Simulation summary

baddeleyite (ZrO₂), (F(O) + Fᵢ) complex by HSE06 (remark: F_O–F_i can rearrange into a lower defect; F_i can rearrange into a lower defect) -> binding energy (positive if they attract) (F_O(+1) + F_i(-1) → F_O–F_i(0)) 0.66 eV, binding energy (positive if they attract) (F_O(0) + F_i(-1) → F_O–F_i(-1)) 0.61 eV
rock-salt KH (110), half a plane of KH termination above KH by r2SCAN -> filled surface states above valence top 0.13 eV, tensile surface stress averaged over directions 0.1 N/m
AlCrF6 (space group R-3), (01-12) surface, ending in F over 2 F, from the bulk band edges by r²SCAN+U -> electron affinity 5.9 eV
ZrCu₂Zn (111) (space group #225), half a plane of Zn termination above Cu by r2SCAN -> outer atoms move out from slab middle (Zn) -0.31 Å
ZnTe, Niᵢ diffusion, neutral charge state by RPA+ on HSE06's orbitals (remark: this method missed its lab check) -> migration barrier (in all three dimensions) 0.40 eV
Ca₃SbBO₃ (space group #194), V(O) center by r²SCAN with HSE06 band edges -> transition level above valence band (+2/+1) 0.42 eV, transition level below conduction band (+2/+1) 2.48 eV, transition level above valence band (+1/0) 0.77 eV, transition level below conduction band (+1/0) 2.13 eV
Cs₂CrO₄ (101) (space group #62), 2 O termination above Cs, from the bulk band edges by HSE06 -> electron affinity 2.2 eV
Ruddlesden–Popper Sr₄Cr₃O₁₀ by r²SCAN+U -> formation energy -2.7 eV per atom